Computed values

Within DFT (LDA), a sheet of rhombohedral SbI3 in R-3 (2 layers) is found to have a hole mass (harmonic mean over directions) of 2.437 m_e. Within DFT-HSE06, a 2D sheet of As₂S₃ is found to have an ionization energy of 6.65 eV. the rock salt ZrN(110) surface in Fm3̄m, cubic (d_slab = 19.3 Å) was studied in DFT-PBE, where its density of states within about 0.2 eV of the Fermi level equals 0.367 states/eV per atom. the NiSi(010) surface in Pmmn, orthorhombic (d_slab = 16.3 Å) was studied in DFT (LDA), where its density of states within about 0.2 eV of the Fermi level equals 0.307 states/eV per atom. The (101) surface of Nb4CoSi in P4/mcc (7.7 Å film) was studied in DFT-PBEsol, where its surface energy equals 2.71 J/m2. Within DFT-PBEsol, Sc8AlInN10 in P4/m is found to have a density of 4.799 g/cm³, a mean distance to the nearest neighbour of 2.175 Å, a lattice constant a of 7.049 Å, a lattice constant c of 4.468 Å, a mean distance from In to its 6 nearest neighbours of 2.281 Å and a mean distance from Al to its 6 nearest neighbours of 2.186 Å. A neutral carbon self-interstitial (Cᵢ) in MoSiC₂ in P6₃mc, hexagonal (32-atom simulation cell, with respect to the elemental phases) was studied in DFT (LDA), where its defect formation energy equals 2.44 eV. Within rVV10, N substituting for O (site 10 of 12) in WMo3O12 in Pm (8.33% N) is found to have a lattice constant a of 3.926 Å, a lattice constant b of 3.743 Å, a lattice constant c of 14.15 Å, a mean distance from the doped site to its nearest neighbour of 1.845 Å and a change in volume per atom of 0.813 %. PbSiGe₂ in P4̄m2, tetragonal was studied in optB88-vdW, where its density of states within about 0.4 eV of the Fermi level equals 0.126 states/eV per atom. Within PBE+D3(BJ), SrFI in P4/nmm, tetragonal is found to have a volume of 26.3 Å³/atom. CrTi₂N₃ in Immm, orthorhombic was studied in DFT-r2SCAN, where its net moment equals 0.34 μB/atom. A neutral gold-on-yttrium antisite (Au(Y)) in CsCl-type AuY (calculated in a cell of 32 atoms) was studied in DFT-PBEsol, where its mean outward shift of the defect site's first shell of neighbours equals 0.155 Å and its largest shift of a host atom equals 0.208 Å.